First-principles data

Compound; Symmetry; Case; Theory; Remark; D(E) averaged from about 0.4 eV below to about 0.4 eV above EF [states/eV per atom]
ordered Zr0.5Ti0.5Se0.5Te1.5; Pm, monoclinic; Al dopant on a Ti site (Al_{Ti}), 1/4 substitution; HSE06+D3(BJ); doubtful: the average over energy may be far from the value at the Fermi level itself, and can even change the other way; 0.179
CaYZn4; Immm; neutral Y vacancy, 24-atom cell; GAM; -; 0.660